DFT results

crystal  system  theory  remark  result
SnS-structured monolayer GeSe  at -2% biaxial strain, uniform polarization reversal at fixed lattice, s is the path length over all atoms  r²SCAN+rVV10  not checked against measurements; the gap closes away from the polar form, so it's sensitive to the k-mesh  E(s = 0.14 Å) − E_initial 27.5 meV per 4-atom cell; E(s = 0.36 Å) − E_initial 239.9 meV per 4-atom cell; E(s = 0.55 Å) − E_initial 341.2 meV per 4-atom cell; E(s = 0.76 Å) − E_initial 253.9 meV per 4-atom cell; E(s = 0.98 Å) − E_initial 221.2 meV per 4-atom cell
one-monolayer-thick SnS nanosheet adopting the SnS structure type  at -2% strain along the zigzag axis with the other axis held, uniform polarization reversal at fixed lattice, s is the path length over all atoms  r²SCAN+rVV10  not checked against measurements  E(s = 0.14 Å) − E_initial 22.1 meV per 4-atom cell; E(s = 0.26 Å) − E_initial 65.2 meV per 4-atom cell; E(s = 0.41 Å) − E_initial 95.1 meV per 4-atom cell; E(s = 0.55 Å) − E_initial 82.0 meV per 4-atom cell; E(s = 0.71 Å) − E_initial 71.5 meV per 4-atom cell